Relaxed structures from a DFT study of interstitial H near the interface of orthorhombic HfO2(100) on amorphous SiO2

They can include metastable forms and reference structures, such as a clean host or a free molecule. Learned potentials proposed many of the starting structures, and made any amorphous part.

A periodic cell (HHf50O174Si37, net moment 1 μB), relaxed in r2SCAN:
262
Lattice="11.2608 0 0 0.0512 11.2991 0 0 0 25.829" pbc="T T T"
O 9.636 7.973 0.006
O 11.152 10.222 0.03
O 6.697 1.073 0.138
O 2.864 6.009 0.169
O 4.925 7.634 0.217
O 9.262 1.9 0.299
O 0.33 6.757 0.328
O 7.228 8.836 0.269
O 4.846 4.132 0.423
O 2.439 10.91 0.386
Hf 2.398 1.835 0.945
Hf 9.067 4.109 0.951
Hf 1.081 4.949 0.953
Hf 3.538 9.287 1.085
Hf 11.245 8.574 1.184
Hf 4.611 5.867 1.288
Hf 6.799 10.684 1.25
Hf 10.419 0.608 1.434
Hf 5.87 2.783 1.354
Hf 8.191 7.375 1.403
O 8.75 10.694 1.745
O 4.219 1.582 1.78
O 10.86 3.675 1.838
O 6.55 6.173 1.87
O 1.846 8.41 1.889
O 0.946 1.081 2.448
O 7.668 3.31 2.417
O 2.014 3.386 2.43
O 5.315 10.041 2.394
O 8.856 5.578 2.571
O 4.148 7.87 2.642
O 9.89 7.893 2.552
O 6.461 1.004 2.719
O 3.217 5.557 2.666
O 10.993 10.184 2.67
O 0.719 6.092 2.947
O 5.289 3.975 3.037
O 7.478 8.613 2.998
O 3.015 10.658 3.021
O 9.763 1.606 3.117
Hf 4.592 0.501 3.599
Hf 0.261 2.831 3.608
Hf 7.03 5.086 3.64
Hf 2.413 7.287 3.61
Hf 9.237 9.65 3.708
Hf 7.915 1.799 4.013
Hf 3.417 4.047 4.015
Hf 10.265 6.269 4.011
Hf 5.629 8.546 3.958
Hf 1.258 10.827 3.974
O 3.474 1.946 4.454
O 10.291 4.205 4.513
O 5.793 6.482 4.474
O 1.238 8.734 4.496
O 8.057 11.04 4.522
O 0.501 1.276 5.016
O 7.263 3.547 5.05
O 9.522 8.066 5.045
O 5.038 10.305 5.014
O 2.729 5.795 5.115
O 1.663 3.526 5.212
O 8.427 5.796 5.197
O 3.916 8.04 5.238
O 10.666 10.329 5.246
O 6.143 1.284 5.302
O 4.643 4.233 5.724
O 0.16 6.494 5.729
O 6.907 8.775 5.687
O 2.445 11.028 5.719
O 9.114 2.006 5.758
Hf 2.289 1.783 6.266
Hf 9.063 4.061 6.279
Hf 4.548 6.313 6.266
Hf 0.067 8.589 6.255
Hf 6.818 10.843 6.268
Hf 10.317 0.618 6.598
Hf 8.079 7.387 6.582
Hf 3.632 9.627 6.602
Hf 5.83 2.856 6.651
Hf 1.353 5.101 6.651
O 6.391 6.184 7.102
O 1.907 8.5 7.124
O 4.106 1.713 7.176
O 10.891 3.934 7.157
O 8.633 10.767 7.155
O 0.827 1.117 7.582
O 9.859 7.915 7.627
O 5.39 10.188 7.642
O 7.606 3.409 7.702
O 3.143 5.623 7.682
O 8.745 5.648 7.815
O 4.264 7.925 7.836
O 10.992 10.157 7.799
O 6.496 1.137 7.943
O 1.982 3.36 7.911
O 0.76 6.216 8.345
O 7.493 8.506 8.332
O 9.734 1.715 8.42
O 5.233 3.918 8.421
O 3.063 10.756 8.368
Hf 4.72 0.625 8.938
Hf 0.179 2.859 8.928
Hf 6.919 5.181 8.89
Hf 2.496 7.386 8.863
Hf 9.183 9.687 8.859
Hf 1.213 10.771 9.131
Hf 10.163 6.386 9.166
Hf 7.895 1.902 9.327
Hf 3.409 4.013 9.333
Hf 5.673 8.658 9.277
O 1.197 8.712 9.639
O 5.676 6.557 9.678
O 10.264 4.312 9.806
O 8.214 11.192 9.932
O 3.506 1.935 9.965
O 0.614 1.205 10.094
O 2.714 5.801 10.24
O 9.548 8.123 10.216
O 5.12 10.417 10.24
O 10.655 10.327 10.333
O 7.266 3.684 10.386
O 8.366 5.937 10.375
O 3.858 8.151 10.502
O 6.145 1.436 10.592
O 1.586 3.517 10.599
O 4.629 4.274 11.041
O 11.25 6.525 11.005
O 6.955 8.902 10.956
O 9.102 2.18 11.137
O 2.242 10.8 11.095
Hf 4.452 6.37 11.424
Hf 0.12 8.621 11.416
Hf 2.162 1.537 11.488
Hf 9.005 4.245 11.47
Hf 6.708 10.912 11.64
Hf 9.956 0.397 11.657
Hf 1.231 5.244 11.831
Hf 8.191 7.516 11.824
Hf 5.89 3.025 12.083
O 6.353 6.352 12.171
O 1.813 8.195 12.275
Hf 3.342 9.46 12.271
O 10.812 3.966 12.49
O 0.285 1.461 12.601
O 8.442 11.019 12.559
O 3.012 5.774 12.811
O 3.471 0.984 12.922
O 9.862 8.146 12.863
O 10.974 10.274 12.908
O 8.763 5.77 12.956
O 6.088 1.244 13.1
O 4.585 7.724 13.113
O 5.173 10.333 13.056
O 1.898 3.26 13.231
O 7.463 3.763 13.192
Si 0.284 2.857 13.394
O 7.287 8.241 13.545
O 4.541 3.392 13.569
Si 6.063 7.223 13.614
Si 4.786 0.492 13.748
O 0.799 5.824 13.757
Si 10.318 9.243 13.993
Si 7.805 5.112 14.114
O 2.722 9.837 14.147
Si 2.281 6.092 14.298
Si 3.16 3.481 14.359
O 6.464 5.942 14.597
O 0.326 8.681 14.808
O 11.008 2.679 14.858
Si 1.9 8.893 15.148
O 9.195 9.596 15.105
O 2.885 4.854 15.157
O 2.564 7.409 15.164
H 5.689 8.231 15.183
O 4.754 0.656 15.377
O 2.835 2.313 15.442
O 8.703 4.949 15.446
O 0.391 0.279 15.953
Si 11.036 1.748 16.178
Si 4.081 1.807 16.337
O 9.492 7.333 16.403
O 5.016 3.144 16.498
O 9.482 1.544 16.579
Si 9.203 8.924 16.596
Si 9.396 5.747 16.685
O 1.83 9.496 16.671
O 10.793 4.998 17.03
Si 0.597 10.439 17.123
O 7.464 3.079 17.249
O 0.557 2.606 17.304
O 7.774 9.132 17.392
O 10.446 9.642 17.375
Si 6.007 3.582 17.7
O 3.664 1.375 17.85
Si 8.649 2.165 17.813
Si 11.049 3.791 18.097
O 6.066 5.156 18.108
O 8.607 5.555 18.067
O 0.94 11.261 18.479
O 7.986 0.959 18.648
O 9.685 3.087 18.666
Si 7.064 8.896 18.863
O 5.544 2.752 19.006
Si 7.314 5.794 18.967
O 5.449 9.044 19.149
Si 4.244 1.844 19.311
O 0.668 4.3 19.325
O 7.296 7.364 19.268
O 1.261 6.883 19.669
Si 8.413 0.087 19.934
O 7.787 9.925 19.879
Si 0.332 10.925 19.938
O 10.046 11.276 19.979
O 4.72 0.541 20.115
O 0.515 9.344 20.089
O 3.282 2.654 20.357
O 7.456 5.046 20.386
Si 1.155 5.416 20.353
O 3.066 8.721 20.379
Si 1.536 8.214 20.558
Si 4.675 8.773 20.574
O 2.626 5.093 20.907
O 0.982 0.46 21.112
O 7.976 0.883 21.245
O 5.075 4.348 21.169
O 5.173 7.418 21.315
Si 3.564 3.896 21.401
O 0.173 5.497 21.645
Si 4.687 0.173 21.696
Si 6.574 4.611 21.664
O 5.064 9.902 21.676
O 1.087 7.906 22.089
O 7.219 3.258 22.244
O 3.258 0.432 22.341
Si 7.234 1.663 22.41
Si 1.688 0.666 22.535
O 5.741 1.062 22.537
O 6.486 5.761 22.805
Si 0.449 6.591 22.814
Si 5.447 7.008 22.863
O 3.385 3.663 23.002
O 1.395 2.142 23.132
O 4.069 6.674 23.625
O 1.231 10.885 23.644
O 10.348 6.751 23.662
O 6.157 8.207 23.72
O 8.09 1.401 23.763
O 1.602 6.173 23.852
Si 2.52 2.846 24.11
Si 2.808 6.938 24.643
O 3.316 1.73 24.944
O 2.633 8.467 25.139
Si 5.856 8.669 25.222
Si 1.139 11.063 25.231
Si 7.897 1.917 25.255
Si 10.136 6.424 25.25
O 1.877 3.572 25.473
O 10.629 4.772 25.502
O 7.403 3.417 25.612
O 5.184 10.094 25.606
O 0.581 1.232 25.753
O 8.589 5.88 25.798

A periodic cell (HHf50O174Si37, net moment 1 μB), relaxed in r2SCAN:
262
Lattice="11.2608 0 0 0.0512 11.2991 0 0 0 25.829" pbc="T T T"
O 9.635 7.984 0
O 11.159 10.23 0.019
O 6.704 1.083 0.123
O 2.861 6.024 0.156
O 4.92 7.651 0.21
O 9.27 1.914 0.303
O 0.331 6.769 0.319
O 7.226 8.848 0.264
O 4.847 4.145 0.404
O 2.443 10.927 0.388
Hf 2.4 1.843 0.942
Hf 9.071 4.12 0.944
Hf 1.082 4.964 0.953
Hf 3.539 9.305 1.093
Hf 11.248 8.584 1.176
Hf 6.803 10.698 1.243
Hf 5.87 2.795 1.337
Hf 4.609 5.877 1.275
Hf 10.425 0.613 1.425
Hf 8.19 7.385 1.395
O 8.755 10.701 1.735
O 4.222 1.591 1.772
O 10.864 3.687 1.832
O 6.549 6.182 1.854
O 1.846 8.421 1.888
O 0.95 1.085 2.441
O 7.667 3.317 2.398
O 2.014 3.39 2.429
O 5.322 10.047 2.39
O 9.893 7.899 2.544
O 3.209 5.562 2.647
O 8.855 5.587 2.562
O 4.148 7.876 2.638
O 6.465 1.012 2.702
O 10.996 10.19 2.663
O 0.718 6.101 2.937
O 5.285 3.987 3.018
O 7.482 8.616 2.993
O 3.021 10.661 3.013
O 9.769 1.614 3.105
Hf 4.601 0.509 3.594
Hf 0.264 2.834 3.601
Hf 7.026 5.094 3.625
Hf 2.414 7.292 3.604
Hf 9.241 9.653 3.7
Hf 7.92 1.804 3.994
Hf 3.413 4.053 4.001
Hf 10.264 6.274 4.002
Hf 5.633 8.55 3.951
Hf 1.264 10.826 3.967
O 3.475 1.952 4.443
O 10.295 4.211 4.498
O 5.788 6.487 4.458
O 1.241 8.737 4.494
O 8.059 11.045 4.508
O 0.506 1.275 5.007
O 7.265 3.547 5.016
O 9.525 8.069 5.037
O 5.039 10.307 5.005
O 2.724 5.797 5.102
O 1.664 3.528 5.211
O 8.426 5.8 5.185
O 3.916 8.043 5.233
O 10.67 10.328 5.239
O 6.138 1.285 5.275
O 9.123 2.003 5.739
O 4.644 4.242 5.702
O 0.159 6.495 5.722
O 6.914 8.78 5.677
O 2.448 11.03 5.712
Hf 2.29 1.785 6.261
Hf 9.065 4.061 6.258
Hf 4.537 6.316 6.256
Hf 0.068 8.586 6.253
Hf 6.821 10.845 6.252
Hf 10.328 0.617 6.584
Hf 5.823 2.858 6.62
Hf 1.347 5.104 6.65
Hf 8.085 7.391 6.57
Hf 3.632 9.627 6.597
O 6.385 6.201 7.075
O 1.905 8.493 7.122
O 8.64 10.763 7.145
O 4.106 1.708 7.161
O 10.889 3.937 7.151
O 0.838 1.115 7.577
O 7.598 3.403 7.632
O 9.861 7.909 7.624
O 5.393 10.181 7.624
O 3.133 5.632 7.673
O 8.738 5.646 7.802
O 4.255 7.926 7.837
O 11.006 10.158 7.795
O 6.497 1.128 7.903
O 1.979 3.371 7.923
O 7.494 8.495 8.33
O 9.752 1.712 8.398
O 5.214 3.93 8.387
O 0.747 6.217 8.35
O 3.065 10.753 8.363
Hf 6.916 5.191 8.848
Hf 9.195 9.67 8.846
Hf 4.726 0.615 8.918
Hf 0.169 2.876 8.936
Hf 2.487 7.385 8.86
Hf 1.218 10.786 9.13
Hf 10.145 6.347 9.184
Hf 7.913 1.874 9.261
Hf 3.419 4.005 9.332
Hf 5.676 8.641 9.27
O 5.653 6.538 9.674
O 1.223 8.736 9.656
O 10.24 4.294 9.811
O 3.51 1.935 9.935
O 8.222 11.163 9.91
O 0.615 1.212 10.096
O 7.238 3.647 10.205
O 2.707 5.79 10.245
O 9.542 8.114 10.221
O 5.131 10.402 10.213
O 10.666 10.324 10.328
O 8.33 5.924 10.394
O 6.176 1.398 10.542
O 3.851 8.14 10.509
O 1.595 3.514 10.627
O 11.26 6.541 10.991
O 6.934 8.877 10.969
O 9.058 2.15 11.132
O 4.631 4.261 11.085
O 2.31 10.842 11.129
Hf 4.427 6.354 11.42
Hf 0.109 8.621 11.413
Hf 2.186 1.566 11.483
Hf 8.89 4.198 11.527
Hf 9.955 0.393 11.647
Hf 6.709 10.904 11.617
Hf 1.199 5.25 11.832
Hf 8.196 7.505 11.835
Hf 6.07 3.044 11.932
O 6.326 6.3 12.168
O 1.798 8.2 12.29
Hf 3.347 9.434 12.269
O 10.781 3.978 12.481
O 8.442 10.988 12.539
O 0.29 1.473 12.599
O 2.989 5.779 12.843
O 9.859 8.148 12.874
O 10.968 10.28 12.904
O 3.511 1.24 12.975
O 8.7 5.784 13
O 5.112 10.435 13.018
O 6.134 1.306 13.065
O 4.589 7.736 13.136
O 1.866 3.306 13.279
Si 0.242 2.869 13.381
O 7.404 3.756 13.449
O 7.257 8.224 13.548
Si 6.059 7.195 13.565
Si 4.813 0.607 13.716
O 0.746 5.882 13.738
O 4.552 3.583 13.815
Si 10.304 9.26 13.995
O 2.705 9.888 14.126
Si 7.789 5.145 14.206
Si 2.217 6.152 14.297
H 5.111 4.131 14.396
Si 3.015 3.528 14.468
O 6.396 5.978 14.64
O 0.313 8.724 14.825
O 10.976 2.711 14.852
Si 1.889 8.952 15.14
O 9.179 9.614 15.107
O 2.748 4.913 15.226
O 2.545 7.462 15.152
O 4.792 0.759 15.355
O 2.807 2.344 15.532
O 8.686 5.073 15.539
O 0.402 0.331 15.942
Si 11.021 1.785 16.174
Si 4.11 1.851 16.364
O 5.008 3.225 16.532
O 9.534 7.408 16.494
O 9.473 1.566 16.581
Si 9.204 8.993 16.62
O 1.834 9.553 16.665
Si 9.424 5.827 16.766
O 10.817 5.052 17.066
Si 0.606 10.501 17.12
O 7.467 3.12 17.248
O 0.549 2.646 17.291
O 7.775 9.191 17.417
O 10.442 9.737 17.378
Si 6.028 3.64 17.73
Si 8.648 2.197 17.814
O 3.726 1.391 17.871
Si 11.054 3.822 18.108
O 6.106 5.211 18.135
O 8.659 5.607 18.158
O 0.903 0.019 18.478
O 7.981 0.995 18.648
O 9.687 3.115 18.665
Si 7.062 8.944 18.883
O 5.571 2.803 19.029
Si 7.341 5.846 19.02
O 5.444 9.075 19.158
Si 4.284 1.876 19.337
O 0.682 4.297 19.343
O 7.31 7.418 19.303
O 1.252 6.894 19.662
Si 8.417 0.131 19.938
O 7.772 9.978 19.905
Si 0.337 10.954 19.928
O 9.999 0.007 19.97
O 0.522 9.37 20.048
O 4.778 0.582 20.141
O 3.3 2.681 20.363
O 7.463 5.088 20.433
Si 1.155 5.431 20.357
O 3.06 8.726 20.377
Si 1.523 8.232 20.542
Si 4.667 8.788 20.577
O 2.627 5.118 20.913
O 0.987 0.469 21.115
O 7.996 0.949 21.239
O 5.076 4.384 21.183
O 5.177 7.434 21.313
Si 3.567 3.924 21.41
O 0.169 5.514 21.643
Si 4.705 0.191 21.716
Si 6.569 4.639 21.699
O 5.041 9.914 21.686
O 1.053 7.938 22.07
O 3.27 0.478 22.332
O 7.199 3.282 22.279
Si 7.248 1.686 22.426
Si 1.696 0.687 22.534
O 5.771 1.049 22.572
O 6.475 5.788 22.838
Si 0.436 6.618 22.806
Si 5.44 7.038 22.867
O 3.384 3.686 23.009
O 1.394 2.162 23.129
O 4.056 6.711 23.617
O 1.252 10.898 23.639
O 10.336 6.766 23.655
O 6.15 8.24 23.715
O 8.124 1.417 23.763
O 1.594 6.21 23.838
Si 2.519 2.863 24.112
Si 2.798 6.966 24.64
O 3.316 1.742 24.938
O 2.622 8.492 25.143
Si 10.135 6.435 25.244
Si 5.852 8.689 25.221
Si 1.148 11.072 25.226
Si 7.909 1.929 25.253
O 1.878 3.584 25.475
O 10.632 4.785 25.495
O 7.41 3.428 25.599
O 5.182 10.113 25.608
O 0.584 1.241 25.744
O 8.59 5.89 25.79

A periodic cell (HHf50O174Si37, charge -1), relaxed in r2SCAN:
262
Lattice="11.2608 0 0 0.0512 11.2991 0 0 0 25.829" pbc="T T T"
O 9.644 7.985 0.004
O 11.151 10.237 0.041
O 6.686 1.093 0.166
O 2.871 6.021 0.177
O 4.933 7.646 0.225
O 9.259 1.915 0.296
O 0.341 6.777 0.326
O 7.236 8.856 0.27
O 4.848 4.153 0.426
O 2.441 10.925 0.386
Hf 2.398 1.857 0.953
Hf 9.067 4.129 0.964
Hf 1.087 4.969 0.971
Hf 3.542 9.305 1.094
Hf 11.248 8.589 1.195
Hf 4.617 5.881 1.308
Hf 6.803 10.698 1.269
Hf 10.419 0.631 1.448
Hf 5.867 2.808 1.372
Hf 8.196 7.394 1.409
O 8.754 10.723 1.75
O 4.216 1.605 1.785
O 10.861 3.691 1.844
O 6.559 6.195 1.872
O 1.851 8.429 1.888
O 7.67 3.329 2.425
O 2.014 3.41 2.429
O 5.309 10.06 2.397
O 0.951 1.105 2.455
O 8.861 5.601 2.576
O 4.15 7.889 2.648
O 9.89 7.915 2.557
O 6.457 1.025 2.735
O 3.207 5.581 2.672
O 10.995 10.206 2.676
O 0.717 6.117 2.947
O 5.288 4.018 3.033
O 7.479 8.648 2.99
O 3.015 10.679 3.023
O 9.766 1.63 3.123
Hf 4.59 0.523 3.613
Hf 0.264 2.857 3.623
Hf 2.417 7.315 3.627
Hf 7.038 5.113 3.655
Hf 9.245 9.673 3.724
Hf 7.919 1.822 4.031
Hf 3.417 4.078 4.031
Hf 10.269 6.294 4.03
Hf 5.636 8.572 3.97
Hf 1.26 10.852 3.988
O 3.48 1.98 4.451
O 10.295 4.231 4.516
O 5.801 6.512 4.474
O 1.238 8.762 4.497
O 8.063 11.063 4.525
O 0.506 1.305 5.027
O 5.044 10.331 5.017
O 7.265 3.572 5.051
O 2.731 5.826 5.125
O 9.525 8.094 5.053
O 1.666 3.558 5.215
O 8.436 5.82 5.208
O 3.92 8.067 5.237
O 6.155 1.305 5.311
O 10.675 10.358 5.257
O 4.649 4.266 5.719
O 0.167 6.525 5.731
O 6.915 8.801 5.685
O 2.452 11.062 5.717
O 9.125 2.031 5.765
Hf 2.294 1.819 6.28
Hf 9.069 4.088 6.305
Hf 4.549 6.347 6.283
Hf 0.073 8.623 6.279
Hf 6.83 10.868 6.284
Hf 10.335 0.649 6.625
Hf 8.083 7.414 6.606
Hf 3.635 9.658 6.611
Hf 5.834 2.886 6.66
Hf 1.356 5.137 6.675
O 6.394 6.21 7.101
O 1.917 8.518 7.116
O 4.113 1.732 7.159
O 10.896 3.975 7.169
O 8.647 10.805 7.16
O 0.848 1.157 7.605
O 9.87 7.938 7.633
O 5.395 10.22 7.64
O 7.612 3.432 7.693
O 3.152 5.663 7.698
O 8.734 5.678 7.837
O 4.272 7.966 7.834
O 11.01 10.196 7.819
O 1.996 3.402 7.912
O 6.493 1.168 7.952
O 7.503 8.552 8.324
O 9.758 1.746 8.426
O 5.225 3.946 8.396
O 0.765 6.251 8.353
O 3.069 10.779 8.364
Hf 4.709 0.655 8.94
Hf 6.89 5.214 8.917
Hf 2.507 7.439 8.883
Hf 9.202 9.714 8.875
Hf 0.214 2.89 8.969
Hf 10.17 6.402 9.192
Hf 1.238 10.838 9.195
Hf 7.921 1.913 9.322
Hf 5.682 8.712 9.29
Hf 3.409 4.065 9.362
O 1.196 8.746 9.639
O 5.693 6.645 9.664
O 10.269 4.337 9.827
O 3.513 1.965 9.947
O 8.212 11.207 9.919
O 0.645 1.276 10.145
O 9.561 8.146 10.221
O 7.272 3.684 10.347
O 2.707 5.861 10.257
O 5.151 10.475 10.252
O 8.362 5.958 10.389
O 10.664 10.361 10.355
O 3.874 8.228 10.503
O 6.169 1.464 10.614
O 1.615 3.571 10.6
O 4.757 4.448 10.94
O 11.265 6.548 11.022
O 6.992 8.942 10.961
O 9.11 2.189 11.13
O 2.229 10.825 11.082
Hf 4.424 6.463 11.426
Hf 0.155 8.641 11.429
Hf 8.965 4.251 11.475
Hf 2.275 1.586 11.622
Hf 10.009 0.435 11.683
Hf 6.738 10.923 11.662
Hf 8.21 7.54 11.841
Hf 1.212 5.23 11.869
Hf 5.794 3.003 11.994
O 6.353 6.406 12.133
O 1.841 8.261 12.297
Hf 3.341 9.573 12.413
O 3.8 2.78 12.538
O 10.728 3.966 12.518
O 0.31 1.462 12.63
O 8.461 11.101 12.578
O 3.026 5.738 12.819
O 9.89 8.143 12.875
O 10.992 10.274 12.942
O 3.391 0.415 13.005
O 8.727 5.77 12.972
O 5.955 1.288 13.137
O 5.361 10.227 13.132
O 7.355 3.79 13.162
O 4.582 7.727 13.185
O 1.744 3.348 13.296
Si 0.21 2.862 13.428
Si 6.078 7.232 13.565
O 7.306 8.234 13.567
Si 4.819 0.339 13.823
O 0.796 5.858 13.767
Si 10.349 9.228 14.014
Si 3.364 3.461 14.077
H 4.853 3.836 14.139
Si 7.74 5.114 14.104
Si 2.286 6 14.342
O 2.789 9.68 14.333
O 6.429 5.989 14.595
O 10.836 2.581 14.848
O 0.328 8.644 14.856
O 2.907 4.722 15.081
O 9.209 9.592 15.109
O 3.059 2.239 15.165
O 2.519 7.267 15.302
Si 1.896 8.763 15.273
O 8.628 4.933 15.448
O 4.847 0.528 15.453
O 0.409 0.227 15.963
Si 11.014 1.685 16.177
Si 4.144 1.785 16.257
O 9.457 7.315 16.398
O 5.117 3.081 16.475
Si 9.181 8.91 16.59
O 9.499 1.425 16.684
Si 9.364 5.724 16.666
O 1.779 9.395 16.787
O 10.769 4.972 16.982
O 0.574 2.601 17.235
Si 0.569 10.4 17.153
O 7.525 3.063 17.311
O 7.749 9.128 17.379
O 10.406 9.622 17.404
Si 6.043 3.537 17.705
O 3.614 1.44 17.775
Si 8.686 2.128 17.882
Si 11.078 3.781 18.051
O 6.078 5.116 18.106
O 8.623 5.537 18.079
O 0.893 11.269 18.49
O 7.972 0.971 18.74
O 9.751 3.06 18.687
Si 7.046 8.88 18.843
O 5.533 2.716 19.002
Si 7.316 5.774 18.956
O 5.436 9.039 19.142
O 7.27 7.345 19.238
Si 4.192 1.85 19.254
O 0.709 4.324 19.264
O 1.265 6.897 19.661
O 7.774 9.887 19.881
Si 8.396 0.045 19.984
Si 0.317 10.928 19.957
O 10.025 11.235 20.029
O 4.61 0.521 20.058
O 0.532 9.353 20.11
O 3.261 2.672 20.326
Si 1.171 5.421 20.325
O 7.462 5.051 20.388
O 3.075 8.721 20.399
Si 1.545 8.215 20.565
Si 4.684 8.783 20.577
O 2.643 5.11 20.885
O 0.955 0.487 21.121
O 5.082 4.331 21.167
O 7.96 0.799 21.319
O 5.19 7.436 21.328
Si 3.563 3.897 21.382
Si 4.644 0.194 21.65
O 0.195 5.485 21.627
Si 6.579 4.606 21.66
O 5.076 9.933 21.657
O 1.092 7.895 22.091
O 7.246 3.254 22.22
O 3.229 0.422 22.336
Si 7.203 1.662 22.413
Si 1.665 0.679 22.543
O 5.681 1.13 22.465
O 6.485 5.755 22.805
Si 0.462 6.574 22.81
Si 5.456 7.011 22.873
O 3.37 3.665 22.983
O 1.381 2.156 23.141
O 4.076 6.676 23.629
O 10.359 6.738 23.657
O 6.166 8.208 23.73
O 1.209 10.899 23.652
O 8.026 1.4 23.785
O 1.615 6.167 23.852
Si 2.514 2.862 24.111
Si 2.814 6.944 24.649
O 3.311 1.745 24.941
O 2.643 8.476 25.135
Si 5.862 8.681 25.231
Si 1.135 11.079 25.242
Si 7.881 1.934 25.275
Si 10.146 6.435 25.254
O 1.879 3.591 25.474
O 10.635 4.788 25.515
O 7.399 3.438 25.623
O 5.189 10.107 25.608
O 0.581 1.25 25.761
O 8.595 5.896 25.8
